Simulation summary

When Sr4CoAu [P4/mmm] is calculated with r2SCAN, the DOS within ~0.2 eV of EF is 0.773 states/eV per atom, the near-EF spin polarization is -20.82 % and the maximum spin magnetic moment on a single atom is 1.826 μ_B.

When YNi2Si2 [I4/mmm] is calculated with LDA, the DOS within ~0.2 eV of EF is 0.618 states/eV per atom.